First-principles data

bare Cu(100), ordered monolayer of the phosphonic acid C6H6F9O3P (R-PO(OH)2 → RPO3H* + ½ H2, R = 1H,1H,2H,2H-perfluorohexyl), 2.63 molecules per nm², 1 per cell | rev-vdW-DF2 (remark: this kind of calculation missed its lab check) | ML thickness (top atom of uncoated substrate to top atom of film, leaving out H) 9.0 Å
bare Al(111), ordered monolayer of the carboxylic acid C11H5F17O2 (R-COOH → RCOO* + ½ H2, R = 1H,1H,2H,2H-perfluorodecyl), 2.42 molecules per nm², 1 per cell | rev-vdW-DF2 (remark: this kind of calculation missed its lab check) | ML thickness (top atom of uncoated substrate to top atom of film, leaving out H) 12.1 Å
clean Ti(0001) single-crystal surface, ordered monolayer of the phosphonic acid C18H39O3P (R-PO(OH)2 → RPO3H* + ½ H2, R = octadecyl), 3.85 molecules per nm², 2 per cell | rev-vdW-DF2 (remark: this kind of calculation missed its lab check; r2SCAN+rVV10's magnetism here may be an artefact; a packing that reacted further is lower, so the layer may not last; without spin, though the layer may be magnetic) | ML thickness (top atom of uncoated substrate to top atom of film, leaving out H) 18.0 Å
unfunctionalized MgO(100), ordered monolayer of the phosphonic acid C12H27O3P (R-PO(OH)2 → RPO3H* + H*, R = dodecyl, H* on a surface anion), 3.25 molecules per nm², 2 per cell | rev-vdW-DF2 (remark: this kind of calculation missed its lab check) | ML thickness (top atom of uncoated substrate to top atom of film, leaving out H) 12.5 Å
clean Ir(111) single-crystal surface, ordered monolayer of the phosphonic acid C6H7O3P (R-PO(OH)2 → RPO3H* + ½ H2, R = phenyl), 5.24 molecules per nm², 2 per cell | rev-vdW-DF2 (remark: this kind of calculation missed its lab check) | ML thickness (top atom of uncoated substrate to top atom of film, leaving out H) 7.3 Å
unfunctionalized GaN(10-10), ordered monolayer of the carboxylic acid C7H6O2 (R-COOH → RCOO* + H*, R = phenyl, H* on a surface anion), 2.43 molecules per nm², 2 per cell | rev-vdW-DF2 (remark: this kind of calculation missed its lab check) | ML thickness (top atom of uncoated substrate to top atom of film, leaving out H) 5.0 Å
bare hex-La2O3(0001), ordered monolayer of the phosphonic acid C8H19O3P (R-PO(OH)2 → RPO3H* + H*, R = octyl, H* on a surface anion), 3.74 molecules per nm², 2 per cell | rev-vdW-DF2 (remark: this kind of calculation missed its lab check; protons moved, so the layer isn't quite the equation's product; includes a rearrangement of the surface) | ML thickness (top atom of uncoated substrate to top atom of film, leaving out H) 10.1 Å